| formula | space group | case | functional | remark | principal ¹⁹F hyperfine value (smallest in size) [MHz] | principal ¹⁹F hyperfine value (middle in size) [MHz] | principal ¹⁹F hyperfine value (largest in size) [MHz] | core-polarization part of the isotropic ¹⁹F hyperfine coupling [MHz] |
|---|---|---|---|---|---|---|---|---|
| monoclinic hafnium(IV) oxide | - | fluorine-hydrogen pair (F_O–H_i), charge +1, spin 1/2, on the O site with 3 Hf at a mean 2.08 Å, about C1 symmetry, nucleus: F with 3 Hf at 2.15 to 2.26 Å and 1 O at 2.47 Å, part of the defect, 3.9 Å from the atom with the most spin | DFT-HSE06 | this charge is never the stable one; in a test radical the isotropic part was over 25% off the all-electron value | -0.73 | 1.03 | -1.32 | -0.02 |
| α-quartz silicon(IV) oxide | No. 154 | arsenic-fluorine pair (As_Si–F_i), charge +1, spin 1/2, about C1 symmetry, nucleus: F with 1 O at 1.93 Å, part of the defect and with the most spin | DFT-HSE06 | in a test radical the isotropic part was over 25% off the all-electron value | -435 | -443 | 2565 | -714 |